{"formula": "HoZnAsO", "sg": "P4/nmm", "xc": "r2SCAN meta-GGA", "ΔEf [eV atom⁻¹]": -2.06}
{"formula": "CuNiTe2", "sg": "P-4m2", "xc": "r2SCAN+rVV10", "shear modulus [GPa]": 18.3, "Young's modulus E [GPa]": 47.7, "Poisson coefficient": 0.30, "density ρ [g/cm³]": 7.29, "hydrostatic bulk modulus [GPa]": 38.6, "elastic anisotropy index Aᵁ": 0.32}
{"formula": "PtGeSi", "sg": "P21/c", "xc": "r2SCAN meta-GGA", "mean atomic volume [Å^3/atom]": 17.6}
{"formula": "Cr2GeSe4", "sg": "Pnma", "xc": "r2SCAN meta-GGA", "dNN(Cr–Se) [Å]": 2.47, "dNN(Ge–Se) [Å]": 2.48}